An In atom (neighbours O at 2.08, 2.11, 2.16, 2.40 and 2.60 Å; H at 1.80 Å; nearest metal Zn at 3.05 Å; 1.8 Å from the defect) at interstitial H (charge -1; as H on metal; nearest metals In at 1.8 Å, Zn at 1.9 Å, Ga at 2.3 Å, In at 2.6 Å and In at 3.5 Å) in amorphous In-Ga-Zn-O (In:Ga:Zn = 2:3:1) was studied in DFT (r2SCAN) (remark: not checked against measurements; a learned potential made the glass; usually not the lowest form at this charge; includes a lasting rearrangement of the glass; without the cell's charged background, about 0.2 eV higher per unit of positive charge; with the core hole its sign may differ), where its initial-state ΔBE(In 1s) vs. the In mean in the defect-free film equals 0.33 eV and its ΔE_B(In 1s, initial state) with respect to the same site in the defect-free cell equals 0.13 eV.
An In atom (bonded to 6 O; to 5 O without the defect; 2.03 Å from the defect) at an O vacancy (charge +2; the missing O was bonded to 4 In; nearest metals In at 2.0 Å, In at 2.2 Å, In at 2.3 Å, In at 2.3 Å and Ga at 3.4 Å) in amorphous In-Ga-Zn-O (In:Ga:Zn = 10:1:1) was studied in DFT (r2SCAN) (remark: not checked against measurements; a learned potential made the glass; without the cell's charged background, about 0.2 eV higher per unit of positive charge; with the core hole its sign may differ), where its initial-state ΔBE(In 1s) vs. the In mean in the defect-free film equals 0.20 eV and its ΔE_B(In 1s, initial state) with respect to the same site in the defect-free cell equals -0.05 eV.